Simulation summary

Compound; Symmetry; System; Method; Frequency at which the normalised accumulated lattice thermal conductivity for 100 nm crystallites reaches 50% [cm^-1]; Frequency at which the normalised accumulated lattice thermal conductivity for 100 nm crystallites reaches 90% [cm^-1]
RbAgO; I4/mmm; at 300 K; r2SCAN meta-GGA; 38; 80
CuWO₄; P1̄; T/K = 600; r2SCAN meta-GGA; 53; 281
Rb2NiCl6; Fm-3m; at 300 K; r2SCAN+U+rVV10; 43; 73
Cs₂NaYSb₂; Ibam; T/K = 300; r2SCAN+rVV10; 31; 114
ordered Mg₀.₂Cd₀.₈Se; R3m; T/K = 300; r2SCAN+rVV10; 41; 101
Cs2BaThS4; P2/m; at 300 K; r2SCAN+rVV10; 54; 158
ordered Mg₀.₁₂₅Cd₀.₈₇₅O; P3m1; T/K = 300; r2SCAN meta-GGA; 59; 105
Ba₂MgSeO₆; Fm3̄m; T/K = 300; r2SCAN meta-GGA; 85; 218
LaCu₃S₃; R3̄; T/K = 300; r2SCAN meta-GGA; 46; 82
ordered Sn₀.₅Si₀.₅F₃; C2/c; T/K = 300; r2SCAN meta-GGA; 52; 503
MgCoFe₄O₈; R3m; T/K = 300; r2SCAN+U; 103; 251
SrMg₂Sb₂; P3̄m1; T/K = 300; r2SCAN+rVV10; 68; 102